Simulation summary

r2SCAN run on BaKMoNbO6 (Fddd) finished: maximum magnetic moment on an individual atom = 0.76 μ_B, volume magnetization μ0M = 0.00 T, magnitude of the spin polarization at the Fermi level = 0.00 %, FM stabilisation energy against the most favourable competing order = -44.2 meV per magnetic atom
r2SCAN run on AlB2Ir2Mn4 (Cmmm) finished: ΔHf = -0.50 eV per atom
r²SCAN+U run on Bi5O12V2 (C2) finished: maximum magnetic moment on an individual atom = 0.78 μ_B, volume magnetization μ0M = 0.00 T, FM stabilisation energy against the most favourable competing order = -2 meV per magnetic atom
r2SCAN run on BaIn2Se5Sr (Cmc21) finished: computed VBM–CBM gap = 1.48 eV
r2SCAN run on As2FeMn (Pmn21) finished: net magnetic moment μ = 0.25 μB per atom
r2SCAN run on rhombohedral perovskite CuLaO3 finished: net magnetic moment μ = 0.00 μB per atom
r²SCAN+rVV10 run on O5RuV (P21/c) finished: net magnetic moment μ = 0.00 μB per atom
r2SCAN run on (110) Al2GeMn2Ru surface (P4/mmm) finished: specific surface energy = 1.31 J m-2
r²SCAN+rVV10 run on Cu3CdSbS5 (P21) finished: mean atomic volume = 20.2 Å3/atom
r²SCAN+U run on Au2Mn2O5 (P-1) (remark: the magnetic order is undecided) finished: net magnetic moment μ = 0.71 μB per atom
derived from DFT (r²SCAN) run on PdPtS2 (R-3) finished: starting DFT (r2SCAN) gap for G0W0 = 0.59 eV
the learned potential PET-MAD, at its own relaxed structure and not DFT's run on BiGaCO5 (P21/c) finished: MLIP-relaxed volume = 11.67 Å3/atom, ML-potential energy of formation for structures optimised with the same potential = -1.626 eV per atom, ML-potential decomposition energy (negative if stable, all structures relaxed with the same potential) = 15 meV per atom
r²SCAN+rVV10 run on Mn2Sc2S5 (P21) finished: computed minimum direct band gap = 1.17 eV
r2SCAN run on C2PtS2Sr5 (P3m1) finished: mean atomic volume = 29.0 Å3/atom
HSE06 run on Ba5TeS4 (P63/mmc) finished: computed minimum direct band gap = 2.48 eV
r2SCAN run on Tl4TiO4 (P21/m) finished: mean atomic volume = 21.6 Å3/atom